PBEsol (partly with r2SCAN force constants) + T-matrix and Boltzmann transport gives a boron atom occupying a carbon lattice site in 4H-SiC (P6$_3$mc) (polytype 4H, cubic (k) C site, charge state -1, N$_{def}$ = 1E20 cm^-3, direction-averaged, carrier scattering of phonons omitted) (remark: the same calculation in r2SCAN missed its lab check on dopants that give free carriers; the defect's scattering is probably a little low; the change in the bonds probably reaches beyond the atoms calculated) a lattice thermal conductivity at room temperature with a boundary scattering length of 20 nm of 30.2 W m⁻¹ K⁻¹, a lattice thermal conductivity at room temperature with a boundary scattering length of 100 nm of 83.7 W m⁻¹ K⁻¹ and a lattice thermal conductivity at room temperature with a boundary scattering length of 1000 nm of 205 W m⁻¹ K⁻¹.
r2SCAN + T-matrix and Boltzmann transport gives a phosphorus atom occupying an aluminum lattice site in alpha-Al$_2$O$_3$ (defects of charge +2 at 1×10²⁰ cm⁻³, no scattering by free electrons or holes, mean over crystal directions) (remark: this method missed its lab check on dopants that give free carriers) a LTC at room temperature with the defect modelled solely by its mass difference ΔM of 39.4 W m⁻¹ K⁻¹.
HSE06 (partly with r2SCAN force constants) + T-matrix and Boltzmann transport predicts that a niobium atom occupying an indium lattice site in ZnInGaO$_4$ (R3m) (ordered host, defect charge +2, carrier scattering of phonons omitted, direction-averaged) (remark: the same calculation in r2SCAN missed its lab check on dopants that give free carriers; the defect's scattering is probably a little low; the change in the bonds probably reaches beyond the atoms calculated; the real, disordered material conducts heat much less well) has a lattice thermal conductivity at room temperature for a defect concentration of 1 × 10¹⁷ cm⁻³ of 25.4 W m⁻¹ K⁻¹, a phonon heat conductivity for 1 × 10¹⁸ defects per cubic centimetre at room temperature of 25.3 W m⁻¹ K⁻¹, a κ$_{lat}$(300 K) at a defect concentration of 1×10¹⁹ cm⁻³ of 24.4 W m⁻¹ K⁻¹, a κ$_L$ at room temperature with 1 × 10²⁰ defects/cm³ of 20.2 W m⁻¹ K⁻¹ and a κ$_L$ at room temperature with 1 × 10²¹ defects/cm³ of 12.3 W m⁻¹ K⁻¹.